3R-tantalum disulphide (R3m), sheet, 1 layer by LDA => heat of formation -1.19 eV atom⁻¹